| Crystal | System | Method | Remark | Eckart tunneling correction factor for the highest transition state at 100 °C | Eckart tunneling correction factor for the highest transition state at 200 °C | Eckart tunneling correction factor for the highest transition state at 300 °C | Eckart tunneling correction factor for the highest transition state at 400 °C |
|---|---|---|---|---|---|---|---|
| the gas-phase reaction Mo(MeCp)(CO)(NO) + Si(OH)3(Si(OH)3) → Mo(Si(OH)3)2(MeCp)(CO)(NO) | second reactant: a molecular model of an oxygen vacancy, which is an Si-Si bond; surface modeled: silica | ωB97M-V//ωB97X-D3(BJ) | another of the model's groups binds in the highest saddle, which may lie too low | 1 | 1 | 1 | 1 |
| gas-phase silylation ScCp2Cl + Si2H6 → Sc(SiH3)Cp2 + SiH3Cl | - | ωB97M-V//ωB97X-D3(BJ) | - | 1 | 1 | 1 | 1 |